ordered Ga0.4Al0.6As (R3m, no. 160), -4.5% isotropic strain within the (10-10) plane by DFT-LDA → calculated smallest direct gap 0.781 eV
AlB7N8 (Cm), at 2 GPa by vdW-DF-C09 → calculated smallest direct gap 1.969 eV
inverse spinel MgGa2O4 (Imma) by HSE06@PBE → calculated smallest direct gap 4.068 eV
In2SeS (R3m), at 2 GPa by HSE06@PBE → calculated smallest direct gap 1.040 eV